Relaxed structures from a DFT study of Sn on Ga's site at the threading edge (a-type) dislocation in GaN (P63mc)

They can include metastable forms and reference structures, such as a clean host or a free molecule. Learned potentials proposed many of the starting structures, and made any amorphous part.

The defect in the dipole's cell (Ga339N340Sn, charge -1), relaxed in r2SCAN:
680
Lattice="27.1075 0 -0.0001 1.6682 27.6389 -0.0003 0 0 10.3674" pbc="T T T"
Ga 19.439 0.187 0.002
Ga 16.049 0.342 0.006
Ga 2.5 0.533 0
Ga 12.654 0.538 0.004
Ga 5.902 0.695 0.002
Ga 9.267 0.7 0.003
Ga 21.124 2.895 -0.001
Ga 17.812 2.952 0
Ga 14.457 3.105 0.001
Ga 4.128 3.283 0
Ga 11.051 3.313 0
Ga 7.593 3.467 0.002
Ga 18.037 8.447 0.001
Ga 21.161 8.381 0
Ga 27.407 8.515 -0.001
Ga 14.956 8.59 0.001
Ga 3.333 8.725 -0.001
Ga 11.949 8.796 -0.001
Ga 19.643 11.191 0.001
Ga 16.614 11.343 0.002
Ga 13.624 11.546 -0.001
Ga 18.183 14.089 0.002
Ga 15.204 14.307 0.001
Ga 12.223 14.523 0.002
Ga 9.182 14.643 -0.001
Ga 19.739 16.79 -0.001
Ga 16.787 17.068 0.003
Ga 13.785 17.259 0.006
Ga 7.645 17.414 0.001
Ga 10.732 17.384 0.004
Ga 18.479 19.799 0.015
Ga 15.44 19.988 0.01
Ga 12.341 20.116 0.006
Ga 6.06 20.155 -0.001
Ga 9.205 20.175 0.003
Ga 17.363 22.644 0.004
Ga 14.099 22.804 0.005
Ga 7.6 22.909 0
Ga 10.848 22.897 0.003
Ga 22.785 25.048 0.004
Ga 19.299 25.228 0.008
Ga 15.911 25.413 0.006
Ga 5.917 25.583 -0.001
Ga 9.241 25.634 0.002
Ga 12.559 25.573 0.004
Ga 21.346 19.283 0.075
Ga 20.566 22.521 0.072
N 21.16 8.385 1.949
N 24.296 8.407 1.947
N 27.409 8.525 1.946
N 14.949 8.606 1.95
N 3.339 8.744 1.94
N 11.937 8.818 1.938
N 6.165 9.153 1.894
N 9.123 9.204 1.889
N 19.648 11.204 1.942
N 22.71 11.165 1.938
N 25.765 11.253 1.937
N 16.623 11.364 1.946
N 1.659 11.469 1.937
N 13.631 11.567 1.942
N 4.592 11.783 1.925
N 10.697 11.841 1.925
N 7.638 11.932 1.92
N 21.189 13.938 1.927
N 24.222 13.967 1.924
N 18.2 14.121 1.941
N 27.203 14.197 1.93
N 15.216 14.329 1.944
N 3.062 14.472 1.932
N 12.236 14.544 1.939
N 6.102 14.636 1.933
N 9.186 14.658 1.935
N 22.706 16.63 1.894
N 19.768 16.861 1.93
N 25.652 16.907 1.916
N 16.797 17.089 1.944
N 1.514 17.186 1.931
N 13.793 17.277 1.947
N 4.555 17.355 1.937
N 7.644 17.423 1.941
N 10.737 17.395 1.944
N 21.387 19.597 1.913
N 24.051 19.556 1.863
N 18.472 19.82 1.94
N 26.979 19.892 1.919
N 2.937 20.06 1.936
N 6.061 20.156 1.944
N 9.205 20.177 1.949
N 24.76 22.457 1.91
N 28.145 22.667 1.944
N 4.338 22.822 1.95
N 19.438 0.158 1.97
N 22.79 0.163 1.966
N 16.055 0.302 1.971
N 26.195 0.312 1.962
N 2.499 0.5 1.964
N 12.655 0.508 1.969
N 5.901 0.674 1.971
N 9.264 0.681 1.973
N 17.811 2.93 1.965
N 21.123 2.876 1.963
N 24.443 2.917 1.962
N 0.71 3.054 1.963
N 14.457 3.076 1.967
N 4.128 3.25 1.968
N 11.05 3.282 1.971
N 7.591 3.458 1.983
N 19.514 5.633 1.959
N 22.765 5.617 1.958
N 16.252 5.725 1.962
N 26.04 5.684 1.959
N 2.259 5.838 1.963
N 12.942 5.892 1.966
N 5.675 6.109 1.976
N 9.529 6.169 1.975
N 18.035 8.455 1.951
N 15.434 20.001 1.95
N 12.338 20.122 1.951
N 20.866 22.38 1.968
N 17.385 22.623 1.953
N 14.095 22.794 1.959
N 7.599 22.898 1.955
N 10.845 22.888 1.958
N 22.784 25.024 1.977
N 19.322 25.157 1.975
N 26.25 25.205 1.957
N 2.553 25.404 1.956
N 15.91 25.383 1.968
N 5.917 25.561 1.96
N 9.239 25.617 1.964
N 12.556 25.555 1.966
Sn 22.926 21.279 2.521
Ga 19.457 2.01 2.595
Ga 22.786 2.012 2.592
Ga 16.105 2.145 2.597
Ga 26.156 2.148 2.592
Ga 2.455 2.335 2.596
Ga 12.713 2.348 2.598
Ga 5.889 2.528 2.6
Ga 9.294 2.539 2.601
Ga 21.135 4.719 2.593
Ga 17.862 4.773 2.594
Ga 24.415 4.758 2.592
Ga 0.628 4.887 2.593
Ga 14.557 4.914 2.594
Ga 4.02 5.082 2.599
Ga 11.172 5.12 2.598
Ga 7.58 5.319 2.638
Ga 19.577 7.474 2.595
Ga 22.735 7.458 2.593
Ga 25.892 7.522 2.593
Ga 16.44 7.565 2.596
Ga 1.907 7.66 2.595
Ga 13.35 7.716 2.596
Ga 4.936 7.874 2.597
Ga 10.349 7.925 2.595
Ga 21.169 10.221 2.593
Ga 24.262 10.243 2.592
Ga 18.091 10.294 2.596
Ga 27.33 10.363 2.592
Ga 15.059 10.451 2.595
Ga 3.231 10.585 2.589
Ga 12.067 10.659 2.591
Ga 6.15 10.949 2.59
Ga 9.149 10.988 2.589
Ga 19.65 13.033 2.593
Ga 22.712 12.99 2.588
Ga 25.771 13.082 2.587
Ga 16.647 13.209 2.594
Ga 1.657 13.311 2.585
Ga 13.66 13.412 2.592
Ga 4.622 13.598 2.59
Ga 7.649 13.731 2.592
Ga 10.685 13.651 2.593
Ga 21.18 15.745 2.59
Ga 24.248 15.777 2.581
Ga 18.216 15.962 2.598
Ga 27.213 16.035 2.579
Ga 15.239 16.175 2.595
Ga 3.077 16.302 2.587
Ga 12.236 16.371 2.596
Ga 6.114 16.455 2.591
Ga 9.184 16.476 2.594
Ga 22.716 18.388 2.58
Ga 19.852 18.693 2.634
Ga 25.6 18.741 2.571
Ga 16.894 18.931 2.603
Ga 1.45 19.024 2.582
Ga 13.853 19.113 2.598
Ga 4.521 19.185 2.588
Ga 10.758 19.225 2.594
Ga 7.637 19.251 2.591
Ga 18.947 21.591 2.626
Ga 26.539 21.681 2.57
Ga 15.681 21.823 2.596
Ga 2.733 21.881 2.577
Ga 5.988 21.985 2.586
Ga 9.219 22.008 2.59
Ga 12.444 21.953 2.592
Ga 21.013 24.216 2.631
Ga 24.574 24.272 2.583
Ga 17.554 24.442 2.605
Ga 28.005 24.488 2.582
Ga 14.194 24.625 2.595
Ga 4.269 24.652 2.586
Ga 7.589 24.733 2.59
Ga 10.884 24.724 2.593
Ga 22.78 26.895 2.597
Ga 19.384 27.006 2.602
Ga 26.192 27.042 2.588
Ga 2.499 27.235 2.589
Ga 15.979 27.218 2.597
Ga 5.898 27.401 2.592
Ga 12.596 27.397 2.595
Ga 9.251 27.462 2.594
Ga 7.659 8.446 2.72
N 19.58 7.473 4.542
N 22.734 7.459 4.541
N 25.886 7.522 4.538
N 16.449 7.558 4.541
N 1.891 7.654 4.534
N 13.372 7.701 4.535
N 4.907 7.85 4.526
N 10.388 7.896 4.523
N 7.666 8.153 4.514
N 21.169 10.211 4.535
N 24.266 10.233 4.533
N 18.086 10.278 4.537
N 27.337 10.349 4.532
N 15.053 10.428 4.537
N 3.244 10.563 4.529
N 12.06 10.636 4.531
N 6.169 10.903 4.509
N 9.138 10.947 4.506
N 19.643 13.015 4.53
N 22.715 12.977 4.524
N 25.779 13.07 4.523
N 16.63 13.178 4.535
N 1.679 13.284 4.526
N 13.643 13.385 4.535
N 4.643 13.57 4.522
N 10.67 13.626 4.525
N 7.652 13.708 4.52
N 21.176 15.735 4.513
N 24.235 15.781 4.507
N 18.192 15.92 4.532
N 27.234 16.002 4.517
N 15.218 16.144 4.538
N 3.096 16.277 4.526
N 12.22 16.349 4.536
N 6.123 16.438 4.529
N 9.18 16.46 4.532
N 22.638 18.476 4.48
N 19.792 18.633 4.534
N 25.625 18.692 4.495
N 16.853 18.897 4.54
N 1.466 19 4.523
N 13.832 19.094 4.543
N 4.529 19.172 4.533
N 7.637 19.243 4.538
N 10.749 19.214 4.541
N 23.559 21.302 4.487
N 18.775 21.618 4.54
N 26.643 21.702 4.531
N 2.764 21.889 4.538
N 5.995 21.992 4.544
N 9.215 22.014 4.547
N 28.016 24.53 4.547
N 4.275 24.68 4.549
N 19.456 2.031 4.559
N 22.788 2.035 4.557
N 16.104 2.171 4.559
N 26.16 2.184 4.554
N 2.458 2.373 4.558
N 12.711 2.381 4.562
N 5.891 2.555 4.569
N 9.291 2.564 4.571
N 21.136 4.733 4.551
N 17.864 4.788 4.552
N 24.414 4.776 4.55
N 0.625 4.913 4.551
N 14.563 4.933 4.554
N 4.018 5.112 4.561
N 11.177 5.145 4.562
N 7.587 5.331 4.595
N 15.623 21.829 4.553
N 12.424 21.957 4.55
N 21.005 24.161 4.58
N 24.59 24.317 4.554
N 17.539 24.483 4.565
N 10.88 24.743 4.555
N 14.184 24.652 4.559
N 7.59 24.753 4.552
N 22.776 26.905 4.568
N 19.383 27.024 4.565
N 26.199 27.086 4.553
N 2.506 27.277 4.553
N 15.972 27.258 4.56
N 5.903 27.432 4.557
N 12.59 27.427 4.562
N 9.251 27.487 4.56
Ga 24.042 19.579 5.123
Ga 24.874 22.461 5.136
Ga 19.435 0.17 5.185
Ga 22.786 0.177 5.182
Ga 16.059 0.323 5.187
Ga 26.195 0.346 5.182
Ga 2.501 0.535 5.184
Ga 12.654 0.539 5.188
Ga 5.902 0.696 5.185
Ga 9.266 0.702 5.187
Ga 17.812 2.947 5.184
Ga 21.122 2.89 5.182
Ga 24.442 2.937 5.181
Ga 0.708 3.085 5.182
Ga 14.46 3.1 5.184
Ga 4.128 3.284 5.183
Ga 11.051 3.314 5.184
Ga 7.593 3.468 5.186
Ga 19.516 5.64 5.182
Ga 22.764 5.627 5.181
Ga 16.258 5.732 5.18
Ga 26.035 5.697 5.179
Ga 2.251 5.852 5.176
Ga 12.951 5.901 5.175
Ga 5.677 6.133 5.173
Ga 9.526 6.2 5.171
Ga 18.038 8.447 5.185
Ga 21.161 8.383 5.183
Ga 24.294 8.405 5.182
Ga 27.405 8.518 5.182
Ga 14.956 8.589 5.185
Ga 3.333 8.726 5.183
Ga 11.949 8.795 5.182
Ga 6.202 9.097 5.165
Ga 9.099 9.149 5.16
Ga 19.645 11.196 5.185
Ga 22.712 11.161 5.182
Ga 25.77 11.247 5.18
Ga 16.616 11.344 5.185
Ga 1.671 11.45 5.179
Ga 13.625 11.544 5.183
Ga 4.614 11.755 5.177
Ga 10.681 11.813 5.179
Ga 7.642 11.909 5.176
Ga 21.188 13.942 5.181
Ga 24.22 13.977 5.175
Ga 18.187 14.099 5.184
Ga 27.218 14.177 5.175
Ga 15.204 14.305 5.185
Ga 3.08 14.449 5.178
Ga 12.223 14.522 5.185
Ga 6.111 14.62 5.18
Ga 9.182 14.642 5.183
Ga 22.684 16.708 5.162
Ga 19.752 16.844 5.186
Ga 25.661 16.888 5.164
Ga 16.787 17.064 5.187
Ga 1.522 17.165 5.173
Ga 4.561 17.342 5.18
Ga 13.783 17.257 5.188
Ga 7.644 17.414 5.184
Ga 10.731 17.383 5.187
Ga 18.444 19.806 5.188
Ga 21.289 19.753 5.218
Ga 26.969 19.875 5.164
Ga 15.423 19.991 5.192
Ga 2.933 20.054 5.177
Ga 12.332 20.117 5.189
Ga 6.059 20.154 5.182
Ga 9.202 20.175 5.186
Ga 20.681 22.157 5.248
Ga 17.314 22.644 5.2
Ga 28.184 22.69 5.166
Ga 4.347 22.839 5.178
Ga 14.072 22.807 5.189
Ga 7.6 22.91 5.183
Ga 10.838 22.899 5.186
Ga 22.759 25.003 5.189
Ga 19.337 25.147 5.2
Ga 26.249 25.242 5.179
Ga 2.554 25.439 5.18
Ga 15.909 25.417 5.191
Ga 5.918 25.585 5.182
Ga 9.24 25.636 5.185
Ga 12.556 25.577 5.187
N 26.193 0.311 7.146
N 2.5 0.501 7.147
N 17.811 2.933 7.149
N 21.124 2.878 7.146
N 24.442 2.915 7.146
N 0.709 3.054 7.147
N 14.452 3.084 7.15
N 19.514 5.633 7.143
N 22.766 5.618 7.141
N 16.251 5.726 7.145
N 26.039 5.683 7.142
N 2.258 5.837 7.147
N 12.94 5.895 7.149
N 21.161 8.385 7.133
N 24.296 8.407 7.131
N 18.035 8.455 7.134
N 27.41 8.524 7.129
N 14.948 8.605 7.133
N 3.339 8.743 7.123
N 11.936 8.819 7.122
N 6.166 9.152 7.078
N 9.122 9.204 7.072
N 19.648 11.205 7.125
N 22.711 11.165 7.122
N 25.766 11.251 7.12
N 16.621 11.362 7.129
N 1.661 11.466 7.121
N 13.63 11.567 7.126
N 4.592 11.782 7.109
N 10.696 11.841 7.109
N 7.638 11.932 7.104
N 21.191 13.941 7.112
N 24.224 13.965 7.106
N 18.195 14.113 7.124
N 27.208 14.19 7.114
N 15.213 14.328 7.128
N 3.064 14.469 7.116
N 12.235 14.543 7.123
N 6.103 14.635 7.117
N 9.186 14.657 7.119
N 22.716 16.637 7.076
N 19.752 16.842 7.118
N 25.668 16.89 7.098
N 16.789 17.089 7.131
N 1.52 17.182 7.114
N 13.788 17.276 7.13
N 4.559 17.354 7.121
N 7.644 17.423 7.125
N 10.735 17.395 7.128
N 24.102 19.546 7.052
N 21.379 19.589 7.137
N 18.447 19.837 7.133
N 27.002 19.887 7.102
N 15.42 20.001 7.135
N 2.948 20.061 7.119
N 12.332 20.123 7.135
N 6.064 20.156 7.128
N 9.203 20.177 7.132
N 24.838 22.436 7.119
N 20.582 22.461 7.147
N 28.177 22.675 7.126
N 4.347 22.825 7.134
N 14.076 22.797 7.147
N 7.6 22.899 7.139
N 10.839 22.889 7.143
N 26.248 25.201 7.144
N 2.556 25.407 7.141
N 5.918 25.563 7.144
N 9.238 25.619 7.148
N 19.436 0.164 7.154
N 22.786 0.158 7.151
N 16.043 0.323 7.152
N 12.65 0.513 7.153
N 5.901 0.675 7.154
N 9.263 0.683 7.157
N 4.128 3.251 7.152
N 11.048 3.284 7.155
N 7.591 3.458 7.167
N 5.675 6.109 7.159
N 9.528 6.17 7.159
N 17.329 22.63 7.161
N 22.767 25.006 7.164
N 19.286 25.212 7.16
N 15.898 25.395 7.152
N 12.552 25.558 7.15
Ga 22.689 18.431 7.698
Ga 19.866 18.702 7.734
Ga 25.634 18.712 7.745
Ga 18.973 21.64 7.742
Ga 26.601 21.684 7.749
Ga 20.952 24.183 7.745
Ga 19.459 2.013 7.776
Ga 22.784 2.009 7.774
Ga 26.155 2.147 7.776
Ga 16.099 2.157 7.778
Ga 2.455 2.336 7.779
Ga 12.711 2.352 7.782
Ga 5.888 2.529 7.784
Ga 9.293 2.541 7.784
Ga 21.135 4.72 7.776
Ga 17.862 4.775 7.777
Ga 24.414 4.757 7.775
Ga 0.628 4.887 7.777
Ga 14.555 4.919 7.777
Ga 4.02 5.082 7.783
Ga 11.171 5.121 7.782
Ga 7.58 5.319 7.821
Ga 19.577 7.475 7.778
Ga 22.735 7.458 7.777
Ga 25.892 7.521 7.777
Ga 16.44 7.566 7.779
Ga 1.907 7.66 7.779
Ga 13.349 7.717 7.78
Ga 4.937 7.873 7.781
Ga 10.349 7.925 7.779
Ga 21.17 10.221 7.776
Ga 24.263 10.242 7.774
Ga 18.091 10.294 7.779
Ga 27.331 10.362 7.774
Ga 15.058 10.45 7.779
Ga 3.232 10.583 7.773
Ga 12.066 10.659 7.775
Ga 6.151 10.948 7.774
Ga 9.149 10.988 7.773
Ga 19.651 13.035 7.773
Ga 22.714 12.991 7.768
Ga 25.772 13.079 7.767
Ga 16.644 13.205 7.776
Ga 1.661 13.306 7.769
Ga 13.659 13.412 7.776
Ga 4.624 13.596 7.774
Ga 7.649 13.73 7.775
Ga 10.684 13.65 7.777
Ga 21.185 15.757 7.758
Ga 24.248 15.778 7.752
Ga 18.208 15.955 7.77
Ga 27.224 16.025 7.763
Ga 15.235 16.176 7.777
Ga 3.083 16.299 7.77
Ga 12.233 16.37 7.779
Ga 6.116 16.454 7.775
Ga 9.184 16.476 7.777
Ga 16.893 18.939 7.777
Ga 1.467 19.019 7.764
Ga 13.848 19.111 7.779
Ga 4.527 19.183 7.771
Ga 10.756 19.224 7.778
Ga 7.638 19.25 7.775
Ga 23.458 21.184 7.797
Ga 15.666 21.826 7.773
Ga 2.749 21.881 7.764
Ga 5.992 21.985 7.771
Ga 9.218 22.009 7.775
Ga 12.436 21.953 7.777
Ga 24.561 24.256 7.757
Ga 17.55 24.451 7.766
Ga 28.007 24.492 7.764
Ga 14.19 24.628 7.776
Ga 4.27 24.654 7.77
Ga 7.589 24.734 7.774
Ga 10.882 24.725 7.776
Ga 22.772 26.881 7.769
Ga 19.37 27.032 7.771
Ga 26.188 27.038 7.771
Ga 2.5 27.236 7.774
Ga 15.976 27.226 7.778
Ga 5.898 27.402 7.776
Ga 12.594 27.4 7.779
Ga 9.251 27.464 7.778
Ga 7.659 8.445 7.903
N 22.738 18.371 9.634
N 19.457 2.04 9.742
N 22.789 2.04 9.739
N 16.1 2.182 9.743
N 26.159 2.182 9.737
N 2.458 2.371 9.742
N 12.711 2.381 9.746
N 21.136 4.736 9.734
N 17.864 4.791 9.736
N 24.415 4.777 9.733
N 0.625 4.911 9.735
N 14.561 4.936 9.738
N 4.018 5.111 9.745
N 11.177 5.145 9.746
N 19.579 7.473 9.726
N 22.735 7.459 9.724
N 25.887 7.521 9.722
N 16.448 7.559 9.724
N 1.893 7.652 9.717
N 13.371 7.702 9.719
N 4.908 7.85 9.71
N 10.389 7.896 9.707
N 7.666 8.153 9.698
N 21.168 10.209 9.718
N 24.268 10.23 9.716
N 18.085 10.277 9.72
N 27.342 10.344 9.715
N 15.052 10.428 9.721
N 3.245 10.563 9.713
N 12.06 10.637 9.715
N 6.169 10.903 9.693
N 9.138 10.947 9.69
N 19.639 13.009 9.712
N 22.719 12.97 9.707
N 25.791 13.056 9.705
N 16.627 13.177 9.718
N 1.683 13.284 9.71
N 13.643 13.387 9.719
N 4.644 13.57 9.706
N 10.671 13.627 9.709
N 7.653 13.708 9.704
N 21.179 15.718 9.692
N 24.271 15.745 9.684
N 18.182 15.913 9.712
N 27.241 16.003 9.702
N 15.221 16.15 9.722
N 3.099 16.277 9.709
N 6.124 16.438 9.713
N 12.222 16.351 9.72
N 9.181 16.461 9.716
N 19.79 18.61 9.687
N 25.634 18.694 9.674
N 16.887 18.913 9.726
N 1.467 19.001 9.708
N 13.846 19.097 9.728
N 4.529 19.173 9.717
N 7.639 19.244 9.722
N 10.755 19.215 9.725
N 23.385 21.279 9.705
N 26.591 21.696 9.716
N 15.679 21.825 9.741
N 2.746 21.889 9.726
N 5.992 21.992 9.729
N 9.22 22.014 9.732
N 12.443 21.956 9.737
N 20.993 24.259 9.747
N 24.569 24.31 9.727
N 17.553 24.48 9.744
N 28.008 24.524 9.73
N 14.192 24.647 9.742
N 4.272 24.678 9.733
N 10.883 24.741 9.739
N 7.591 24.752 9.736
N 22.777 26.923 9.746
N 19.377 27.064 9.746
N 26.195 27.081 9.737
N 2.504 27.273 9.737
N 15.975 27.256 9.745
N 5.903 27.431 9.741
N 12.592 27.424 9.746
N 9.252 27.485 9.744
N 5.891 2.553 9.753
N 9.292 2.562 9.755
N 7.587 5.33 9.779
N 18.965 21.621 9.759
Ga 6.202 9.097 10.348
Ga 9.099 9.149 10.344
Ga 22.724 16.614 10.344
Ga 24.057 19.559 10.314
Ga 24.801 22.453 10.323
Ga 22.79 0.187 10.364
Ga 26.194 0.344 10.365
Ga 24.444 2.939 10.365
Ga 0.708 3.083 10.366
Ga 19.516 5.641 10.366
Ga 22.765 5.628 10.365
Ga 16.257 5.733 10.364
Ga 26.035 5.696 10.363
Ga 2.252 5.851 10.36
Ga 12.95 5.902 10.359
Ga 5.678 6.133 10.357
Ga 9.526 6.2 10.355
Ga 24.295 8.403 10.366
Ga 22.713 11.154 10.365
Ga 25.775 11.239 10.365
Ga 1.672 11.449 10.363
Ga 4.615 11.755 10.361
Ga 10.681 11.814 10.363
Ga 7.642 11.909 10.36
Ga 21.187 13.922 10.363
Ga 24.235 13.949 10.36
Ga 27.221 14.176 10.359
Ga 3.082 14.45 10.362
Ga 6.112 14.621 10.365
Ga 25.669 16.886 10.351
Ga 1.526 17.166 10.358
Ga 4.563 17.343 10.365
Ga 26.972 19.875 10.351
Ga 2.933 20.054 10.362
Ga 28.154 22.686 10.356
Ga 4.338 22.838 10.363
Ga 26.242 25.234 10.359
Ga 2.549 25.434 10.363
